First-principles data

With r2SCAN, we obtain for an O atom (bonded to 2 In and 1 Ga; 2.76 Å from the defect) at an O vacancy holding two H (charge 0; as two H on metals; the missing O was bonded to 3 In and 1 Ga; nearest metals Ga at 1.9 Å, In at 2.3 Å, In at 2.4 Å, In at 2.8 Å and In at 3.6 Å) in amorphous InGaZnO4 of low density (5.53 g/cm³) (remark: not checked against measurements; a learned potential made the glass; includes a lasting rearrangement of the glass; with the core hole its sign may differ) an O 1s binding energy shift in the initial-state approximation, relative to the O mean in the pristine film of -0.22 eV and an initial-state contribution to the O 1s binding energy shift, referenced to the same atom with no defect present of 0.01 eV.